crystal & space group & system & functional & work function φ [eV] \\
\hline
AuAg2In & I-4m2 & (100) surface, 4.2 Å film & HISS & 4.30 \\